- the gas-phase dissociation Hf(SMe)4 → Hf(SMe)3 + SMe: ωB97M-V//ωB97X-D3(BJ) (remark: not checked against measurements) bond dissociation energy at 0 K 4.00 eV
- gas-phase dissociation Sc(vinyl)Cl2 → Sc(vinyl)Cl + Cl: B2GP-PLYP-D3(BJ)//ωB97X-D3(BJ) (remark: not checked against measurements) bond dissociation energy at 0 K 5.30 eV
- S atom loss from gaseous ReS<sub>2</sub> to form ReS: r2SCAN-D4//ωB97X-D3(BJ) (remark: not checked against measurements; a ground state's spin is unsure) bond dissociation energy at 0 K 5.28 eV
- the gas-phase dissociation SiFCl2I → SiFClI + Cl: CCSD(T)//ωB97X-D3(BJ) (remark: not checked against measurements) bond dissociation energy at 0 K 4.67 eV
- the gas-phase dissociation Hf(NH2)3(NMe2) → Hf(NH2)2(NMe2) + NH2: PBE0-D3(BJ)//ωB97X-D3(BJ) (remark: not checked against measurements) bond dissociation energy at 0 K 4.40 eV
- the gas-phase dissociation TaF5 → TaF4 + F: r2SCAN-D4//ωB97X-D3(BJ) (remark: not checked against measurements) bond dissociation energy at 0 K 6.09 eV
- the gas-phase dissociation Bi(SH) → Bi + SH: CCSD(T)//ωB97X-D3(BJ) (remark: not checked against measurements) bond dissociation energy at 0 K 2.12 eV
- gas-phase dissociation HfCl3(StBu) → HfCl2(StBu) + Cl: ωB97M-V//ωB97X-D3(BJ) (remark: not checked against measurements) bond dissociation energy at 0 K 5.31 eV
- H atom loss from gaseous GeH<sub>2</sub>F<sub>2</sub> to form GeHF<sub>2</sub>: B2GP-PLYP-D3(BJ)//ωB97X-D3(BJ) (remark: not checked against measurements) bond dissociation energy at 0 K 3.49 eV
- the gas-phase dissociation Si(NSi2H6) → Si + NSi2H6: PBE0-D3(BJ)//ωB97X-D3(BJ) (remark: not checked against measurements) bond dissociation energy at 0 K 4.44 eV
- S atom loss from gaseous MoO<sub>2</sub>S to form MoO<sub>2</sub>: PBE0-D3(BJ)//ωB97X-D3(BJ) (remark: not checked against measurements) bond dissociation energy at 0 K 4.14 eV
- gas-phase dissociation Mg(tBu)Cl → MgCl + tBu: B2GP-PLYP-D3(BJ)//ωB97X-D3(BJ) (remark: not checked against measurements) bond dissociation energy at 0 K 2.00 eV
- I atom loss from gaseous CHClI<sub>2</sub> to form CHClI: PBE0-D3(BJ)//ωB97X-D3(BJ) (remark: not checked against measurements) bond dissociation energy at 0 K 1.83 eV
- O atom loss from gaseous TiOF to form TiF: CCSD(T)//ωB97X-D3(BJ) (remark: not checked against measurements; some of this molecule's thresholds have a large triples correction) bond dissociation energy at 0 K 7.03 eV
- the gas-phase dissociation SnMe3(iPr) → SnMe3 + iPr: ωB97M-V//ωB97X-D3(BJ) (remark: not checked against measurements) bond dissociation energy at 0 K 2.65 eV
- gas-phase dissociation Nb(NMe2)3 → Nb(NMe2)2 + NMe2: ωB97M-V//ωB97X-D3(BJ) (remark: not checked against measurements) bond dissociation energy at 0 K 3.38 eV
- the gas-phase dissociation AlMe2(SiMe3) → AlMe2 + SiMe3: CCSD(T)//ωB97X-D3(BJ) (remark: not checked against measurements) bond dissociation energy at 0 K 2.99 eV
- gas-phase dissociation Si(OMe)3(OCH2CF3) → Si(OMe)3 + OCH2CF3: PBE0-D3(BJ)//ωB97X-D3(BJ) (remark: not checked against measurements) bond dissociation energy at 0 K 5.12 eV
- O atom loss from gaseous MoO<sub>2</sub>H to form Mo(O)H: B2GP-PLYP-D3(BJ)//ωB97X-D3(BJ) (remark: not checked against measurements) bond dissociation energy at 0 K 6.73 eV
- Cl atom loss from gaseous SbOCl<sub>3</sub> to form SbOCl<sub>2</sub>: B2GP-PLYP-D3(BJ)//ωB97X-D3(BJ) (remark: not checked against measurements) bond dissociation energy at 0 K 2.75 eV
- the gas-phase dissociation InHF → InF + H: CCSD(T)//ωB97X-D3(BJ) (remark: not checked against measurements) bond dissociation energy at 0 K 0.64 eV
- cleavage of the MoO<sub>2</sub>–OH bond in gas-phase MoO<sub>2</sub>(OH): r2SCAN-D4//ωB97X-D3(BJ) (remark: not checked against measurements) bond dissociation energy at 0 K 4.86 eV
- F atom loss from gaseous WH<sub>2</sub>F<sub>4</sub> to form WH<sub>2</sub>F<sub>3</sub>: PBE0-D3(BJ)//ωB97X-D3(BJ) (remark: not checked against measurements) bond dissociation energy at 0 K 4.78 eV
- cleavage of the ScCl<sub>2</sub>–NCO bond in gas-phase ScCl<sub>2</sub>(NCO): PBE0-D3(BJ)//ωB97X-D3(BJ) (remark: not checked against measurements) bond dissociation energy at 0 K 5.26 eV